{"formula": "wurtzite gallium nitride", "sg": "No. 186", "case": "B_{Ga}–Fe_{Ga}, charge 0, spin 5/2, about C1 symmetry, nucleus: Ga with 4 N at 1.94 to 1.95 Å, 3.22 Å from the atom with the most spin", "xc": "HSE06", "remark": "the isotropic part lacks core polarization", "A_iso(⁶⁹Ga) [MHz]": 6.81, "axial hyperfine coupling constant b of ⁶⁹Ga (with A∥ = a + 2b) [MHz]": 1.00}